WC run on Ba2Au (space group P-3m1) finished: volume = 45 Å³/atom
r2SCAN run on ErPdBi (space group F-43m) finished: volume = 25 Å³/atom
SevenNet-l3i5 (machine-learned potential) run on BaHOBr (space group P63mc) finished: volume = 25 Å³/atom
B1WC run on stannite SnCdAg2Se4 finished: volume = 27 Å³/atom
r2SCAN run on PdMoV2 (space group P4/nmm) finished: volume = 14 Å³/atom
HSE06 run on LiKO (space group P4/nmm) finished: volume = 13 Å³/atom
HSE06 run on AlY3N (space group Pm-3m), under biaxial strain of +0.8% in the (111) plane finished: volume = 22 Å³/atom
PBEsol run on Cs3RbS2 (space group P-4m2), at 1.5 GPa finished: volume = 38 Å³/atom
MACE-MPA-0 (machine-learned potential) run on Zn2Pt2LaCa (space group P-3m1) finished: volume = 22 Å³/atom
r2SCAN run on GaCd2KSe4 (space group I-4) finished: volume = 30 Å³/atom
SevenNet-0 (machine-learned potential) run on SnPbSi4C2Ge4 (space group Cm) finished: volume = 21 Å³/atom
r2SCAN run on ordered In0.5Al0.5P0.5As0.5 (space group P3m1) finished: volume = 24 Å³/atom
BEEF-vdW run on ordered PbHg2Se1.5S1.5 (space group P1), under biaxial strain of +2% in the (001) plane (remark: doubtful: it relaxed to a cell whose proportions differ from the given one's by over 8%) finished: volume = 33 Å³/atom
PET-OMAD-S (machine-learned potential) run on AgPd (space group Pm-3m) finished: volume = 16 Å³/atom
PBEsol run on Ag2SiSe3 (space group P21/c), -3.6% uniaxial strain along [010] finished: volume = 23 Å³/atom
LDA run on KNa2At3 (space group P-3m1) finished: volume = 37 Å³/atom